Computed values

According to HSE06, the (010) surface of TiPt2 (space group Immm) (9.4 Å film) has a computed band gap of 0.00 eV. At the GW (G0W0@r2SCAN) level, boron on the carbon site (BC) in PbCO2Cl (space group C2/m, No. 12) (1/8 substitution) shows a computed maximum bandgap in the neighbourhood of the Fermi energy of 2.893 eV and a computed HOMO-LUMO energy gap ΔEHL of 2.893 eV. According to PBEsol, Bi substituting for As in BaZrAs2O8 (space group P-3) (1 in 6) has a computed maximum bandgap in the neighbourhood of the Fermi energy of 2.149 eV and a computed HOMO-LUMO energy gap ΔEHL of 1.860 eV. At the HSE12s level, Sc4TiO4Se4 (space group C2/m) shows a computed Eg^dir of 0.906 eV. According to r2SCAN+SOC, neutral molybdenum on the niobium site (MoNb) in Mo6WNb (space group P4/mmm, No. 123) (32 atoms per supercell, pure elements as reference) has a formation energy E_f of 0.40 eV. According to HSE06, a (110)-oriented SnPd4Mg5 surface (space group P4/mmm, No. 123) (6.6 Å thick) has a density of states within about 0.2 eV of the Fermi energy of 0.368 states/eV per atom. According to HSE12s, Sn substituting for Si in hexagonal WSi2 (space group P6222) (1 in 18) has a computed maximum bandgap in the neighbourhood of the Fermi energy of 0.259 eV and a computed HOMO-LUMO energy gap ΔEHL of 0.259 eV. In experiments on WSi2 (hexagonal, P6222), the band gap is 0.4 eV (film, thermal gap from intrinsic region above 800 K, metastable phase, sheet resistivity vs temperature). At the HSE06 level, a (110)-oriented PbZrO4 surface (space group I41/a, No. 88) (3.7 Å thick) shows an average nearest-neighbour interatomic distance of 2.008 Å, a slab thickness between the outermost nuclei of 2.323 Å and a shortest interatomic distance d_min of 1.912 Å.